Computed values

Ta3V3N10 (Amm2), +1% biaxial strain in the (001) plane, other dimensions held; TM (remark: doubtful); electron effective mass 0.72 m_e
La$_2$AgAuIn$_4$ (Amm2, No. 38); HSE; elastic Debye temperature 221.2 K
Mo$_3$Se$_3$S$_2$Te (Cm, No. 8); HSE06+D3(BJ); computed band gap 1.15 eV
Y2ZrN3 (P-3m1); MACE-MPA-0 (machine-learned potential); lowest optical phonon at the zone centre (negative if imaginary) 113.1 cm⁻¹
Pt$_5$Ag (P4/mmm, No. 123), -0.8% isotropic strain within the (100) plane; GGA-PBEsol; volume 15.1 Å³/atom
CoNi$_2$Ge$_4$ (C2/m, No. 12); MACE-MPA-0 (machine-learned potential); formation energy -0.18 eV/atom
Mg$_2$Pb$_5$S$_5$Se$_2$ (Cm, No. 8); DFT-LDA; computed smallest direct gap 0.697 eV
SnCdSeTe (R3m, No. 160); PET-OMAD-S (machine-learned potential) (remark: doubtful: it includes the strain energy of another functional's geometry); formation energy -0.36 eV/atom